compound  system  method  remark  result
a-Si<sub>2</sub>N<sub>2</sub>O (1.7 NH<sub>2</sub> nm⁻², 3.4 OH nm⁻², 3.4 NH nm⁻²)  etch step (*NH)(*O)SiF2 + HF(g) + NH3(g) → (*NH)SiF3 + *OH + NH3(g) (HF breaking the Si-O back bond, with NH3 as the proton's relay; once the site has reacted with 1 HF), at the Si coordinated before reaction to two F (1.58, 1.60 Å), one O (1.62 Å) and one N (1.68 Å), the 1.62 Å bond breaking, 1.18 nm² cell  r2SCAN+rVV10  its edge-sharing tetrahedra may be unusually reactive; one patch of a glass that a learned potential made; one site of one small amorphous model; the surface is metastable, as it has a lower form  Si–F distance of the newly created bond at the product geometry 1.60 angstrom; O–H distance of the newly created bond at the product geometry 0.99 angstrom
Si(100)-(2×1) passivated with one Cl per dimer atom (two per dimer)  etch step F(g) → F (on its neighbour Si), with the surface's Si-Si (the named bond) parted (the first reaction of F• near the Si-Si dimer bond of (*Si)2(*SiCl)SiCl), simulation cell with a 1.18 nm² cross-section parallel to the surface  r2SCAN+rVV10  -  equilibrium length of the newly formed Si-F bond in the optimized product structure 1.61 angstrom
β-Si<sub>3</sub>N<sub>4</sub> (0001) slab, Si-H coverage 6.0 nm⁻² and NH coverage 6.0 nm⁻²  etch step (*N)2(*NH)SiH + HF(g) + NH3(g) → (*N)2SiHF···*NH2 + NH3(g) (HF adding across the Si-N back bond (to *NH), with NH3 as the proton's relay), computational cell spanning 1.50 nm² in the surface plane  r2SCAN+rVV10  -  Si–F distance of the newly created bond at the product geometry 1.68 angstrom; N–H distance of the newly created bond at the product geometry 1.02 angstrom